Computed values

CeCo2P2 (I4/mmm) by SevenNet-0 (machine-learned potential) → lowest optical phonon at the zone centre (negative if imaginary) 109.7 cm⁻¹
ordered Rb₂Te₀.₅Se₀.₅ (P4/mmm, No. 123) by HSE06 → lowest optical phonon at the zone centre (negative if imaginary) 45.95 cm⁻¹
D022 VNi3 (I4/mmm), -1.5% biaxial strain in the (001) plane by PBEsol → lowest optical phonon at the zone centre (negative if imaginary) 216.8 cm⁻¹
CSi3 (Cm) by PET-MAD-S 1.6 (machine-learned potential) → lowest optical phonon at the zone centre (negative if imaginary) 153.1 cm⁻¹
ordered RbCl₀.₂₅Br₀.₇₅ (Pm3̄m, No. 221), +1.2% uniaxial strain parallel to [110] by HSE06 → lowest optical phonon at the zone centre (negative if imaginary) 33.55 cm⁻¹
Cs₂MgPbCl₆ (Fm3̄m, No. 225) by PET-MAD-S 1.6 (machine-learned potential) → lowest optical phonon at the zone centre (negative if imaginary) -32.31 cm⁻¹
Ta₂V₃Ni (R3̄m, No. 166) by PBEsol → lowest optical phonon at the zone centre (negative if imaginary) 131.4 cm⁻¹
YPd₄Ag (F4̄3m, No. 216) by PBEsol → lowest optical phonon at the zone centre (negative if imaginary) 59.70 cm⁻¹, electron-phonon coupling constant λ 0.383, electrons' mean free path at 300 K 5.478 nm